V_O near the a-Al2O3/a-SiO2 interface, d_int = 0.6 Å (in a-Al2O3, from interface #1) / hybrid DFT (HSE06) (remark: one site in one model; a metastable level; a lower structure may be missing; this method missed its lab check) / (+2/+1) charge transition level above the VBM of amorphous Al2O3 3.28 eV